Computed values

[r2SCAN, quasi-harmonic to first order] tetragonal spinel Cu2GeO4: mean linear thermal expansion coefficient at 300 K from r2SCAN = 8.7 ppm/°C, linear thermal expansivity α averaged from 300 K to 1000 K using the r2SCAN meta-GGA = 9.4 ppm/°C, average Grüneisen parameter at 300 K (r2SCAN) = 0.59, constant-volume thermal pressure coefficient at 300 K from the r2SCAN functional = 1.71 MPa/K
[r2SCAN+D4] Bi4SeTe2 (R-3m, no. 166): volume per atom = 33.8 Å³/atom